DFT results

Compound	Symmetry	Case	Functional	Remark	Result
MgVO3	Cmcm	+0.8% biaxial strain in the (100) plane	HISS	-	magnetic moment per atom 0.20 μB/atom
Al3CuNi2	P-3m1	-	GGA-PBEsol	-	volume per atom 12.0 Å³ per atom
CN4Ta3V2	P3m1	-	PBEsol+DMFT	-	largest persistent d-electron local moment in the paramagnet 0.199 Bohr magnetons; largest instantaneous d-electron local moment 1.718 Bohr magnetons; effective mass enhancement 1.144
ordered Ge1.5Si1.5C	Pmm2	-	SevenNet-0 (machine-learned potential)	doubtful: it relaxed to a cell whose proportions differ from the given one's by over 8%; without LO-TO splitting	maximum zone-center phonon frequency (no LO-TO splitting) 684 cm^-1